First-principles data

orthorhombic LuOsB4 (Cmmm, #65), no spin / r²SCAN / bulk modulus B0: 252 GPa
orthorhombic CsReON2 (Pbcm, #57) / r²SCAN / bulk modulus B0: 22 GPa
tetragonal KSn2Cl5 (I4/mcm, #140) / r²SCAN+rVV10 / bulk modulus B0: 18 GPa
cubic Th3SnN (Pm-3m, #221) / r²SCAN / bulk modulus B0: 103 GPa
ScCo2Sn (Fm-3m) / r²SCAN / bulk modulus B0: 127 GPa
orthorhombic YRe2B6 (Immm, #71) / GGA-PBE / bulk modulus B0: 260 GPa
tusionite (MnSn(BO3)2) / r²SCAN+U / bulk modulus B0: 153 GPa
hexagonal Zr3GeB4 (P-6m2, #187) / GGA-PBE / bulk modulus B0: 184 GPa
tetragonal Rb2TaNbO6 (P4mm, #99) / r²SCAN / bulk modulus B0: 64 GPa
hexagonal Li3Ca3SbAs2 (P-62m, #189) / r²SCAN / bulk modulus B0: 45 GPa
triclinic Os2SbAsTe2 (P-1, #2) / r²SCAN / bulk modulus B0: 133 GPa
orthorhombic NbAsTe (Immm, #71) / r²SCAN+rVV10 / bulk modulus B0: 101 GPa
Au2HfIn (Fm-3m) / r²SCAN / bulk modulus B0: 145 GPa
M'-yttrium tantalate / r²SCAN / bulk modulus B0: 157 GPa
tetragonal Ni9Ga (P4/m, #83), no spin / GGA-PBE / bulk modulus B0: 195 GPa
orthorhombic SrRu4Rh2As4 (Amm2, #38) / GGA-PBE / bulk modulus B0: 180 GPa